compound & case & functional & remark & ¹⁷O quadrupolar coupling constant C_Q [MHz] & electric-field-gradient (EFG) asymmetry η \\
\hline
a-InGaZnO$_{4}$ model prepared by cooling at 270 K/ps & O atom (bonded to 1 In, 1 Ga and 2 Zn; 3.21 Å from the defect) at interstitial H (charge -1; as H on metal; nearest metals Ga at 1.5 Å, Zn at 2.5 Å, In at 2.6 Å, Zn at 2.9 Å and In at 3.3 Å) & DFT-r2SCAN & such values missed their lab check; a learned potential made the glass; usually not the lowest form at this charge; the sign means little, as η is near 1 & -3.22 & 0.97 \\